Simulation summary

crystal, space group, theory, remark, formation energy referenced to the R-3m phases of Ca2AuO2Cl and Sr2AuO2Cl [meV per atom]
SrCaAuO2Cl, P2/m, DFT-LDA, doubtful: it includes the strain energy of another functional's geometry, 9.342